Computed values

Formula, System, Method, Remark, Result
amorphous Ga-Zn oxide (Ga:Zn = 5:1), "O atom (bonded to 3 Ga; 3.36 Å from the defect) at interstitial H (charge -1; as a hydroxyl; nearest metals Ga at 2.4 Å, Ga at 2.6 Å, Zn at 2.7 Å, Ga at 3.0 Å and Ga at 3.2 Å)", r2SCAN, "not checked against measurements; a learned potential made the glass; metals trap two of the electrons; includes a lasting rearrangement of the glass; without the cell's charged background, about 0.2 eV higher per unit of positive charge; with the core hole its sign may differ", initial-state O 1s binding-energy shift (relative to its element's mean in the defect-free film) -0.30 eV; initial-state O 1s binding-energy shift (relative to the same atom without the defect) -0.42 eV
AlN, "zirconium–vacancy defect pair (ZrAl–VAl), charge +1, spin 3/2, about Cs symmetry, nucleus: Al with 4 N at 1.87 to 1.88 Å, 1.87 Å from the atom with the most spin, mean of 2 alike", PBEsol on HSE06 geometries, the ground state is unsure; the isotropic part lacks core polarization, isotropic ²⁷Al hyperfine coupling a -8.25 MHz; axial ²⁷Al hyperfine coupling b (A∥ = a + 2b) 0.36 MHz
polar orthorhombic (Pca21) Hf0.5Zr0.5O2 with Sc on 12.5% of the cation sites and compensating vacancies on 3.12% of the O sites, "coherent with the (111) plane of the polar phase at -2% biaxial strain, in its own most stable orientation, one SQS supercell (Hf14Zr14Sc4O62)", HSE06 on r²SCAN+rVV10 geometries, not checked against measurements; the polar phase is strongly distorted; the best-oriented polar phase is strongly distorted, energy relative to the polar Pca21 film -0.3 meV per formula unit
elementary step Ir(CH2CHCH2)(CO)3* + * → Ir(CH2CHCH2)(CO)2* + CO* on Ir(100), -, rev-vdW-DF2, this method missed its lab check; it probably has a faster way to split, activation barrier from the adsorbed reactant 0.08 eV; energy of the transition state relative to the gas-phase reactant -5.03 eV